{"compound": "OsTe2", "space_group": "Pnnm", "method": "r²SCAN+rVV10", "density [g/cm³]": 10.73, "energy above competing phases [meV/atom]": -153, "cohesive energy [eV/atom]": 4.69}
{"compound": "LiAu2Br4", "space_group": "P-42m, No. 111", "method": "rev-vdW-DF2", "density [g/cm³]": 5.70, "energy above competing phases [meV/atom]": 123, "states at Fermi level [per eV per atom]": 0.32}
{"compound": "BiSn2Te2", "space_group": "I4/mmm, No. 139", "method": "DFT (r2SCAN)", "density [g/cm³]": 7.13, "energy above competing phases [meV/atom]": 39, "cohesive energy [eV/atom]": 2.84, "states at Fermi level [per eV per atom]": 0.05}
{"compound": "Na3YHg4", "space_group": "Im-3m, No. 229", "method": "DFT (r2SCAN)", "density [g/cm³]": 8.05, "cohesive energy [eV/atom]": 1.44, "states at Fermi level [per eV per atom]": 0.778}
{"compound": "LaPt", "space_group": "Fm-3m", "method": "DFT (PBE)", "density [g/cm³]": 10.14, "energy above competing phases [meV/atom]": 34, "cohesive energy [eV/atom]": 6.02, "states at Fermi level [per eV per atom]": 0.55}
{"compound": "LaTh2NiSi", "space_group": "Amm2, No. 38", "method": "DFT (r2SCAN)", "density [g/cm³]": 8.57, "energy above competing phases [meV/atom]": 75, "cohesive energy [eV/atom]": 5.47, "states at Fermi level [per eV per atom]": 0.84}
{"compound": "WOBr4", "space_group": "I4, No. 79", "method": "r²SCAN+D4", "density [g/cm³]": 5.35, "energy above competing phases [meV/atom]": -29}
{"compound": "LiBa2NF2", "space_group": "Immm, No. 71", "method": "DFT (r2SCAN)", "density [g/cm³]": 4.40, "energy above competing phases [meV/atom]": 114, "cohesive energy [eV/atom]": 4.29}
{"compound": "BaIn6", "space_group": "R-3m", "method": "DFT (r2SCAN)", "density [g/cm³]": 6.66, "energy above competing phases [meV/atom]": 28, "cohesive energy [eV/atom]": 2.69, "states at Fermi level [per eV per atom]": 0.42}
{"compound": "WBeB", "space_group": "P-6m2", "method": "DFT (r2SCAN)", "density [g/cm³]": 12.21, "energy above competing phases [meV/atom]": 57, "cohesive energy [eV/atom]": 6.27, "states at Fermi level [per eV per atom]": 0.25}
{"compound": "Ag4Hf3S8", "space_group": "P4332, No. 212", "method": "DFT (r2SCAN)", "density [g/cm³]": 6.36, "energy above competing phases [meV/atom]": 38}
{"compound": "Ca3YTe4", "space_group": "Pm-3m, No. 221", "method": "DFT-LDA", "density [g/cm³]": 5.17, "states at Fermi level [per eV per atom]": 0.22}